{"compound": "rhombohedral BiPd2Sr", "space_group": "R-3m", "system": "Bi-site P, 1 in every 8 substituted", "method": "DFT-PBEsol", "energy of substitution [eV]": -0.14}